Computed values

Crystal, Symmetry, System, Functional, Remark, Result
[LaF(H2O)8]²⁺ complex in water, -, "capped square antiprismatic, singlet", B3LYP-D4/C-PCM with 12 explicit outer waters, -, mean bond length from La to F 2.502 Å; mean bond length from La to water 2.687 Å; number of hydrogen bonds donated to the outer waters 13; number of hydrogen bonds accepted from the outer waters 7
Ir(C2H4)* on Al/Ir-terminated IrAl(110), -, -, RPBE//rev-vdW-DF2, the same calculation in rev-vdW-DF2 missed its lab check, "formation energy (against Ir(s), CH4(g) and H2(g)) 2.54 eV"
"Si0.5Ge0.5(100)-(2×1), with one H on each dimer atom", -, "etch step F2(g) → F (on the site's neighbour Ge) + F (on the site's neighbour Ge), with the surface's Ge-Ge parted (the first reaction of F2 near the Si-Ge back bond of (*Ge)(*GeH)(*Si)SiH), at a site with one Si that starts bonded to H at 1.49, Si at 2.36, Ge at 2.40 and Ge at 2.45 Å, 1.22 nm² cell", HSE06-D3(BJ)//r2SCAN+rVV10, "its k-points omit Γ, so the gap may be too wide; one random arrangement of the alloy", "calculated gap of the thin slab with its surface states (before the step) 2.07 eV; highest occupied level of the slab (before the step, relative to vacuum) -5.26 eV; lowest unoccupied level of the slab (before the step, relative to vacuum) -3.19 eV"
Mo(NH3)F* dissociation to MoF* + NH3* on β-Mo2N(001) (Mo/N termination), -, -, harmonic transition-state theory on optB88-vdW//rev-vdW-DF2, the same calculation in rev-vdW-DF2 missed its lab check on barriers; the program warned about an electronic state, "log10 of the backward rate constant in s⁻¹ (300 °C, per site at unit coverages) 6.5"
InGaZnO4 in the amorphous state, -, "O atom (bonded to 3 In and 1 Ga at 1.99 to 2.35 Å), defect-free quenched configuration #7", LAK on r2SCAN geometries, such values missed their lab check; a learned potential made the glass, quadrupole coupling C_Q of ¹⁷O 3.23 MHz
amorphous Al2O3 with 7.2 OH per nm², -, "reaction O-H* + MoCl5 → O-MoCl4* + HCl at a full inhibitor layer of methanesulfonic acid (bound by MeSO3H + OH* → CH3SO3* + H2O; 3.6 per nm²), 1.11 nm² cell, gas at 10 Pa", transition-state theory on r2SCAN+rVV10, "not checked against measurements; a surface atom is drawn up, over an unknown barrier; an unconfirmed saddle; one patch of a glass that a learned potential made; other bonds change too; the slab has a lower form; with estimated vibrations", "log10 of the net rate per site in s⁻¹, ignoring competing reactions (250 °C) -10.3; log10 of the net rate per site in s⁻¹, ignoring competing reactions (400 °C) -8.5; log10 of the net rate per site in s⁻¹, ignoring competing reactions (550 °C) -7.4"
"Cu_6/SiO2(101) (α-cristobalite, 4.9 Si-H nm⁻²)", -, "lowest-energy geometry found, no chemical reaction with the support", r2SCAN+rVV10, this method missed its lab check; rests on an intact structure that is metastable against reacting with the surface; the program warned about an electronic state, energy to detach one atom as an isolated adatom 3.06 eV
gaseous Ti(NH2)(NMe2)2⁺, -, "singlet, cation of: amidobis(dimethylamido)titanium", ωB97X-D3(BJ), -, shortest Ti-N distance (center to ligand) 1.827 Å; longest Ti-N distance (center to ligand) 1.862 Å; smallest N-Ti-N angle 119 degrees; largest N-Ti-N angle 122 degrees
surface reaction SiC(a) → C(a) + Si(a) on the Ru(10-15) facet, -, -, harmonic transition-state theory on RPBE//rev-vdW-DF2, -, "log10 of the forward rate constant in s⁻¹ (200 °C) 11.0; log10 of the forward rate constant in s⁻¹ (300 °C) 11.3; log10 of the forward rate constant in s⁻¹ (400 °C) 11.5; log10 of the backward rate constant in s⁻¹ (300 °C, per site at unit coverages) 2.7"
isolated Ni⁰–Zr⁰ atom pair, -, "lowest-lying state found, classical elastic scattering, repulsive part of the interaction, vs. relative kinetic energy", scalar-relativistic LDA, not checked against measurements, momentum-transfer cross section (at 100 eV) 3.61 Å²; momentum-transfer cross section (at 300 eV) 2.34 Å²; momentum-transfer cross section (at 1000 eV) 1.36 Å²; momentum-transfer cross section (at 3000 eV) 0.719 Å²
Cu2O(100) with 5.6×10¹⁴ cm⁻² bridging OH (copper native oxide model), -, "reaction [C4H9O3P]H* + Hf(NMe2)4 → [C4H9O3P]Hf(NMe2)3* + HNMe2 (Hf(NMe2)4 = tetrakis(dimethylamido)hafnium) at a full inhibitor layer of butylphosphonic acid (bound by BuPO3H2 + OH* → PC4H10O3* + H2O; 5.6 per nm²), less one molecule per cell,, 1.43 nm² surface unit cell, gas-phase pressure of 10 Pa", transition-state theory on r2SCAN+rVV10, "not checked against measurements; a higher saddle may lie on the way; a surface atom is drawn up, over an unknown barrier; from a constrained structure, not a true saddle; includes a rearrangement of the surface; its electronic state is in doubt; other bonds change too; the reference layer relaxed to a lower form; the top may be a constrained point on the way into the layer; with estimated vibrations", "log10 of the net rate per site in s⁻¹, ignoring competing reactions (150 °C) -27.0; log10 of the net rate per site in s⁻¹, ignoring competing reactions (250 °C) -22.9; log10 of the net rate per site in s⁻¹, ignoring competing reactions (350 °C) -20.1"
the gas-phase dissociative electron attachment e⁻ + SiF3(SMe) → SiF3 + SMe⁻, -, -, r2SCAN-D4//ωB97X-D3(BJ), not checked against measurements, thermochemical threshold energy at 0 K 2.12 eV
Ge–Si oxidation by H2O2(aq) in SiGe modeled as the GeHF2-SiH3 cluster, -, "1 M etchant, +3 explicit H2O, multi-step oxidation", r2SCAN-D4/SMD//B3LYP-D4, this method missed its lab check; ωB97M-V's barriers for Ge and SiGe are far above those from measured etch rates, "Gibbs energy barrier at 25 °C (largest rise from the reactants or any minimum reached first) 41.4 kJ/mol; log10 of the Eyring rate per bond in s⁻¹ (25 °C, 1 mol/L of etchant) 5.5"
isolated Mn⁰–Sb⁰ atom pair, -, "lowest-energy electronic solution found, vs. two non-interacting atoms", scalar-relativistic MP2, not checked against measurements, interaction energy (1.4 Å apart) 31.23 eV; interaction energy (1.5 Å apart) 20.84 eV; interaction energy (1.6 Å apart) 14.04 eV; interaction energy (1.8 Å apart) 5.984 eV; interaction energy (2 Å apart) 2.298 eV; interaction energy (2.2 Å apart) 0.568 eV
HN(CH3)2* dissociation to N(CH3)2* + H* on the NiSi(111) surface exposing both Ni and Si, -, -, optB88-vdW//rev-vdW-DF2, the same calculation in rev-vdW-DF2 missed its lab check, activation barrier from the adsorbed reactant 0.80 eV; energy of the transition state relative to the gas-phase reactant -0.75 eV
SrCu4As2, R-3m, r2SCAN structure, PBEsol + Boltzmann transport with a constant mean free path, the same calculation in r2SCAN missed its lab check, ordinary weak-field Hall coefficient at 295 K (negative if electron-like) (field along a) -6.18 ×10⁻¹⁰ m³/C; ordinary weak-field Hall coefficient at 295 K (negative if electron-like) (field along c) 8.44 ×10⁻¹⁰ m³/C; ordinary weak-field Hall coefficient at 295 K (negative if electron-like) (averaged over directions) -1.30 ×10⁻¹⁰ m³/C
silicon, #227, "ordered substitutional alloy with Ge occupying 1/16 of the Si sites, F-43m Si15Ge cell, zero net charge, (111)[11-2] shear deformation with all other strains free to relax", DFT (PBEsol), -, true shear stress (at 21% shear strain) 6.21 GPa; true shear stress (at 24.5% shear strain) 6.47 GPa; true shear stress (at 28% shear strain) 6.56 GPa; true shear stress (at 31.5% shear strain) 6.45 GPa; true shear stress (at 35% shear strain) 6.28 GPa
gaseous dimethylcadmium (CdMe2), -, "C atom (bonded to 3 H and Cd; one of 2 alike), isolated-molecule calculation", PBEsol ΔSCF on r2SCAN+rVV10 geometries, "its lab check passed, but lacked some of these elements", "core-level C 1s binding energy (from the vacuum level, calibrated to one measured line) 289.51 eV; core-level C 1s binding-energy shift (relative to C bonded to 4 H in gaseous CH4) -1.33 eV"
monoclinic hafnia, #14, "B interstitial, charge +1, atom: B with 2 O at 1.41 to 1.43 Å and 3 Hf at 2.45 to 2.67 Å, part of the defect", HSE06 ΔSCF on r2SCAN geometries, "such values missed their lab check, which had only other elements", core-level B 1s binding-energy shift (relative to B on Hf's site at charge -1) -1.40 eV
In vacancy in the vicinity of the a-In3GaZn2O8/a-Al2O3 interface, -, "in the amorphous In3GaZn2O8, 2.3 Å away from interface 1", DFT (r2SCAN), one site in one model; the glass itself may hold the carrier; includes a wider rearrangement of the stack; the same calculation in HSE06 missed its lab check, transition level above valence band of amorphous In3GaZn2O8 (0/-1) 0.60 eV; transition level above valence band of amorphous In3GaZn2O8 (-1/-3) 0.98 eV
indium(III) arsenide, -, "arsenic monovacancy (V_As), charge state +1", DFT (PBEsol), a lower structure may have been missed; this charge state may not be the stable one, distance from the vacant site to In (the 2 nearest In) 2.15 Å; distance from the vacant site to In (the 3rd to 4th nearest In) 3.11 Å
"amorphous mixed oxide of indium, gallium and zinc in the atomic proportions 2:1:2", -, "In atom (bonded to 5 O; 3.93 Å from the defect) at an O vacancy (charge +2; the missing O was bonded to 1 Ga and 3 Zn; nearest metals Ga at 1.8 Å, Zn at 2.0 Å, Zn at 2.2 Å, Zn at 2.7 Å and In at 3.6 Å)", HSE06 on r2SCAN geometries, "such values missed their lab check, which had only other elements; a learned potential made the glass", quadrupole coupling C_Q of ¹¹⁵In 122 MHz
SiO2/Si(111) stack, -, O atom (bonded to 2 Si at 1.60 to 1.75 Å with an angle of 116°; 2.3 Å from the defect's centre; 1.0 Å into the amorphous SiO2 from the interface) at interstitial H (charge -1; 0.6 Å into the amorphous SiO2 from the interface) in a stack, r2SCAN ΔSCF on HSE06 geometries, atoms' shifts narrowly missed their lab check; one small model of the interface, core-level O 1s binding-energy shift (relative to the same atom without the defect) -1.51 eV
gas-phase dissociation CoCp(OH2)⁺ → CoCp + H2O⁺, -, -, ωB97M-V//ωB97X-D3(BJ), not checked against measurements, dissociation energy at 0 K 7.42 eV
"one Co atom on free-standing pristine monolayer h-BN, at 4% biaxial tension", -, "where it lands, in a periodic sheet of 72 atoms", r2SCAN+rVV10, -, highest filled level relative to the vacuum (on the atom's side) -3.96 eV; lowest empty level relative to the vacuum (on the atom's side) -2.15 eV
single silver adatom on suspended monolayer InSe without defects, -, relaxed adsorption geometry, r2SCAN+rVV10, this method missed its lab check, distance from the sheet's mid-plane 4.27 Å
shorted FeCAP made of (111)-oriented Pca21 Hf0.5Zr0.5O2 and Ru(0001) electrodes, -, "6 cation planes thick, ordered alloy, hcp Ru strained to fit the film, abrupt single-domain model, polarization counted from cubic fluorite, polarized from bottom to top, with one O vacancy in the outermost layer at the top interface, one per 45 Å², neutral cell, planes counted from the interface that the polarization points away from", r2SCAN+rVV10, not checked against measurements, out-of-plane polar cation-anion offset in cation plane 1 0.15 Å; out-of-plane polar cation-anion offset in cation plane 2 0.18 Å; out-of-plane polar cation-anion offset in cation plane 3 0.17 Å; out-of-plane polar cation-anion offset in cation plane 4 0.17 Å; out-of-plane polar cation-anion offset in cation plane 5 0.17 Å; out-of-plane polar cation-anion offset in cation plane 6 0.22 Å
surface reaction SiC(CH3)(NCH3)2(ads) → Me-amd(ads) + Si(ads) on Ir(111), -, "Me-amd: N,N'-dimethylacetamidinate", RPBE//rev-vdW-DF2, no saddle was found on the path, energy of the proposed path's top above the adsorbed reactant 0.00 eV
Si substituting for Mo at the metastable form of the coincidence interface of tetragonal MoSi2(110) with O-terminated α-quartz SiO2(0001), -, "SiO2 strained 4.4% and 4% to fit a 9:7 surface-cell match at 19°, antisite density one per 1.59 nm²", DFT (PBEsol), "the same calculation in r2SCAN missed its lab check; an idealized interface, with no sites tried inside the SiO2; the partner has distorted; the clean interface may be only metastable; the conductor would break within itself first; the fracture surfaces are metastable; the bare oxygen-rich face may have a lower form", Rice-Wang change in the work of separation per antisite atom (negative if embrittling) (antisite atom on the MoSi2 fracture surface) -0.12 eV
the gas-phase ion-pair formation e⁻ + Al(CF3)Cl2 → AlCl2⁺ + CF3⁻ + e⁻, -, -, B2GP-PLYP-D3(BJ)//ωB97X-D3(BJ), not checked against measurements, thermochemical threshold energy at 0 K 9.34 eV
amorphous In-Ga-Zn oxide (In:Ga:Zn = 10:1:1), -, "O atom (neighbours In at 2.10 Å (which has 5 O), In at 2.15 Å (6 O), In at 2.19 Å (5 O), In at 2.32 Å (6 O)), defect-free, quenched sample 2, 1 eV broadening, energy scale calibrated to ZnO's measured peak", r2SCAN with a full core hole, not checked against measurements; a learned potential made the glass, peak cross-section of the O K-edge absorption (1st of 3 peaks) 1.28 Mb; peak cross-section of the O K-edge absorption (2nd of 3 peaks) 0.63 Mb; peak cross-section of the O K-edge absorption (3rd of 3 peaks) 0.39 Mb
the gas-phase ion-pair formation e⁻ + BCl2(NMe3) → BCl(NMe3)⁺ + Cl⁻ + e⁻, -, -, r2SCAN-D4//ωB97X-D3(BJ), not checked against measurements, thermochemical threshold energy at 0 K 6.83 eV